Calculated properties

When YNiGa₄ (#63) is calculated with r2SCAN, the formation energy is -0.56 eV per atom.